HfNbC (R3m, #160) | LDA | average volume per atom: 15 Å³ per atom
C3Si2 (Imm2, #44) | HISS | average volume per atom: 9 Å³ per atom
Ti3BC3 (P4/mmm, #123), on the lattice of Sc3BC3 | HISS | theoretical VBM–CBM gap: 0.0 eV
InGa2Al2As5 (I-4m2, #119) | optB88-vdW | harmonic mean of the directional hole effective masses: 0.107 m₀
AgAu2PSe4 (I222, #23), at 1.5 GPa | HISS | theoretical VBM–CBM gap: 1.9 eV
TiPt2S2Se4 (P3m1, #156), -0.5% biaxial strain in the (0001) plane | GFN1-xTB (tight binding) (remark: doubtful: it relaxed to a cell whose proportions differ from the given one's by over 8%) | average DOS within approximately ±0.2 eV of the Fermi level: 1.158 states/eV per atom | energy relative to the unstrained structure: 0.326 meV atom⁻¹ | mean in-plane stress σ∥ (positive = tensile): -0.471 GPa
Sr2Ir2CdSi (P4mm) | GGA-PBEsol | theoretical VBM–CBM gap: 0.0 eV
CaBeSi2N4 (I-4, #82) | r²SCAN (remark: without LO-TO splitting) | highest optical phonon frequency at Γ: 892 1/cm
Ti2BTe (R-3m, #166) | HSE | ΔEf: -0.6 eV atom⁻¹
RhAu3 (Pm-3m, #221) | LDA (VWN) (remark: doubtful: it includes the strain energy of another functional's geometry) | ΔE_mix vs. Fm-3m Au and Fm-3m Rh: 160.3 meV atom⁻¹
ScCoH6 (R-3m, #166) | BLYP | average volume per atom: 7 Å³ per atom
Ti5Nb (P-62m, #189) | PET-OMAD-S (machine-learned potential) (remark: doubtful: the cell is unstable against strain in DFT) | elastic modulus C44: 35.80 GPa | isotropic Poisson ratio (VRH): 0.333 | polycrystalline P-wave velocity: 5.670 km s⁻¹ | transverse wave speed cT in a polycrystalline solid: 2.840 km s⁻¹ | ΘD (elastic): 369.6 K
CuAl3 (C2/m, #12) | HSE | ΔEf: 0.0 eV atom⁻¹
TiIr7 (Fm-3m, #225), +1% biaxial strain in the (001) plane | r²SCAN | average DOS within approximately ±0.2 eV of the Fermi level: 0.593 states/eV per atom | energy relative to the unstrained structure: 5.346 meV atom⁻¹ | mean in-plane stress σ∥ (positive = tensile): 5.893 GPa
SrCaBiBr (R3m, #160) | r²SCAN | average volume per atom: 36 Å³ per atom
InSbTe3 (R3m), +4.5% shear strain between [1-100] and [0001] | HSE06+D3(BJ) | theoretical VBM–CBM gap: 0.2 eV
Ca3Cd2Cu2As4 (P-3m1), on the lattice of Ca3Mg2Cu2As4 | r²SCAN | average distance from each atom to its closest neighbor: 2.676 Å | average distance from the Cd site to its 7 nearest neighbors: 2.866 Å
BaCaAg2As2 (P-3m1), -1% biaxial strain in the (11-20) plane | r²SCAN+SOC | energy relative to the unstrained structure: 1.692 meV atom⁻¹ | mean in-plane stress σ∥ (positive = tensile): -1.111 GPa
Ba2SrCdS4 (P2/m, #10) | MACE-MPA-0 (machine-learned potential) | bulk elastic modulus: 46 GPa
AuSi (Pnma, #62), on the lattice of AuAl | LDA | average DOS within approximately ±0.2 eV of the Fermi level: 0.378 states/eV per atom
Cs2GeF2Cl4 (I4/mmm, #139), +3% biaxial strain in the (001) plane | TASK | theoretical VBM–CBM gap: 4.8 eV
MgV2I6 (C2/m, #12) | rVV10 | average volume per atom: 33 Å³ per atom
ScZrRhCu (F-43m, #216), +1.5% biaxial strain in the (001) plane | PET-OMAD-S (machine-learned potential) | energy relative to the unstrained structure: 3.212 meV atom⁻¹ | mean in-plane stress σ∥ (positive = tensile): 2.091 GPa
Nb2TiMo4 (R3m, #160) | GGA-PBEsol | average volume per atom: 16 Å³ per atom
Al2In2AsSb3 (C2) | GGA-PBEsol | empirically estimated Vickers hardness: 3.981 GPa | polycrystalline P-wave velocity: 4.158 km s⁻¹ | transverse wave speed cT in a polycrystalline solid: 2.294 km s⁻¹ | ΘD (elastic): 245.0 K
GaRhF6 (R-3, #148), on the lattice of InRhF6 | GGA-PBEsol (remark: without LO-TO splitting) | highest optical phonon frequency at Γ: 591 1/cm
AuGeSb (P3m1, #156) | r²SCAN | a-axis length: 3.906 Å | c-axis length: 4.972 Å | calculated density: 9.894 g cm⁻³ | average distance from each atom to its closest neighbor: 2.699 Å | average bond length from Sb to its 6 closest atoms: 2.883 Å
AlZn3 (R-3m, #166), -1.5% biaxial strain in the (0001) plane | r²SCAN (remark: doubtful: the k-mesh, or the interpolation on it, may be too coarse) | ε⊥ (normal to the (0001) plane): 2.814 %
LuNbO4 (Cmcm, #63) | r²SCAN | lowest optical phonon frequency at Γ (imaginary shown as negative): 87.87 1/cm | relative permittivity εr (electronic contribution, averaged over directions): 3.550 | long-wavelength refractive index n∞ averaged over polarisation directions: 1.884
In2BiSe (R-3m, #166) | PET-MAD-S 1.6 (machine-learned potential) | lowest optical phonon frequency at Γ (imaginary shown as negative): 59.42 1/cm
InAl2N3 (P3m1, #156), -2% uniaxial strain along [0001] | r²SCAN (remark: without LO-TO splitting) | highest optical phonon frequency at Γ: 825 1/cm
LaCoBN (P4/nmm) | LDA | average DOS within approximately ±0.2 eV of the Fermi level: 0.282 states/eV per atom